Computed values

- vanadium(III) nitride [No. 187], vacancy-mediated Y diffusion, on V's site, paired with a vacancy of V: PBEsol on r2SCAN geometries (remark: the same calculation in r2SCAN missed its lab check; a structure wasn't relaxed in its final electronic state) Q at fixed vacancy concentration 1.73 eV